DFT results

| Compound | Space group | Theory | Result |
|---|---|---|---|
| Mg3Ga3Sn | Cmmm | r²SCAN | mean Bader basin volume (Mg) 7.0 Å³; mean Bader basin volume (Ga) 28.2 Å³; mean Bader basin volume (Sn) 37.8 Å³ |
| C$_{15}$H$_{13}$NO | Cc | r2SCAN+rVV10 | mean Bader charge (C) 0.10 e; mean Bader charge (H) 0.09 e; mean Bader charge (O) -1.27 e; mean Bader charge (N) -1.34 e |
| Ca2Co | C2/m | r2SCAN+rVV10 | elastic constant (C11) 46.4 GPa; elastic constant (C12) 9.4 GPa; elastic constant (C13) 16.7 GPa; elastic constant (C22) 54.6 GPa; elastic constant (C23) 8.1 GPa; elastic constant (C33) 26.4 GPa |
| NbMoS4 | Pm | HSE06 | sizes of the largest moments within atomic spheres (Mo) 0.36 μB |
| Sc3AgN | Imma | r²SCAN | mean interband ε2 from 800 to 2500 nm 17 |
| thallium cobalt gallium oxide (TlCoGaO$_{4}$) | Imma | HSE06 | sizes of the largest moments within atomic spheres (Co) 2.65 μB |
| Mg-Pd-In compound Mg$_{5}$Pd$_{6}$In | Immm | r²SCAN | mean Bader basin volume (Mg) 5.5 Å³; mean Bader basin volume (Pd) 24.6 Å³; mean Bader basin volume (In) 17.1 Å³ |
| Mg-Zn-Ga compound Mg$_{6}$ZnGa$_{2}$ | C2/m | r²SCAN | resistivity times mean free path along worst axis 12.5 ×10⁻¹⁶ Ω m² |
| LaPd2Zn4 | P42/mnm | r²SCAN | mean Bader basin volume (La) 21.5 Å³; mean Bader basin volume (Pd) 21.0 Å³; mean Bader basin volume (Zn) 14.6 Å³ |
| KNaBa2I6 | R3 | r2SCAN+rVV10 | field gradient Vzz (K) 0.36 ×10²¹ V/m²; field gradient's asymmetry (K) 0.00; quadrupole coupling size (K) 0.530 MHz; highest NQR line (K) 0.265 MHz; field gradient Vzz (Na) 0.03 ×10²¹ V/m²; field gradient's asymmetry (Na) 0.00 |
| palladium tin antimonide (Pd$_{2}$Sn$_{8}$Sb) | P1 | r²SCAN | resistivity times mean free path along worst axis 29.4 ×10⁻¹⁶ Ω m² |
| Zr3Ti | Pmmn | r²SCAN | resistivity times mean free path along worst axis 18.6 ×10⁻¹⁶ Ω m² |
| Fe-Pd-Cu compound Fe$_{3}$Pd$_{4}$Cu | P4/mmm | r²SCAN | interband ε2 (0.5 eV) 42; interband ε2 (0.75 eV) 28; interband ε2 (1 eV) 25; interband ε2 (1.25 eV) 25; interband ε2 (1.5 eV) 25; interband ε2 (2 eV) 23 |
| cubic SrSnO3 | Pm-3m | r²SCAN | bulk over shear modulus 1.64; longitudinal sound speed 6.92 km/s; transverse sound speed 4.02 km/s; mean sound speed 4.46 km/s; Debye temperature 559 K; minimum lattice thermal conductivity 1.5 W/(m K) |
| barium silver copper fluoride (BaAg$_{2}$CuF$_{6}$) | P2$_{1}$/c | r2SCAN+U | site moments (Cu) 0.80 μB |
| barium strontium iron oxide (BaSr$_{2}$Fe$_{2}$O$_{6}$) | I4/mmm | r2SCAN+U | nearest neighbours (Fe–O) 1.87 Å; nearest neighbours (Sr–O) 2.46 Å; nearest neighbours (Ba–O) 2.73 Å |